Calculated properties

Task: estimate the r2SCAN result for ScMgNi4 in F-43m.
Answer: magnetic moment 0.00 μB/atom

Q: What does r2SCAN give for rhombohedral IrNi3Se8 in R-3?
A: The magnetic moment is 0.00 μB/atom.